According to B2GP-PLYP-D3(BJ)//ωB97X-D3(BJ), the gas-phase dissociation Pd(allyl)(NH2) → Pd(allyl) + NH2 (remark: not checked against measurements) has a bond dissociation energy at 0 K of 3.04 eV.
According to B2GP-PLYP-D3(BJ)//ωB97X-D3(BJ), the vapor-phase elimination of atomic H from ZnHBr to give ZnBr (remark: not checked against measurements) has a bond dissociation energy at 0 K of 3.22 eV.
At the CCSD(T)//ωB97X-D3(BJ) level, the gas-phase dissociation TeH(NCO) → TeH + NCO (remark: not checked against measurements) shows a bond dissociation energy at 0 K of 2.43 eV.
At the B2GP-PLYP-D3(BJ)//ωB97X-D3(BJ) level, the gas-phase dissociation CHFClI → CHFCl + I (remark: not checked against measurements) shows a bond dissociation energy at 0 K of 2.00 eV.